DFT results

MgAg3ZnGa (space group P21/m), (001) surface, 8.9 Å film
functional: r2SCAN+SOC
remark: doubtful
electron work function: 4.07 eV

VMoRu (space group P4/nmm), (101) surface, 11.5 Å film
functional: GGA-PBEsol
electron work function: 4.10 eV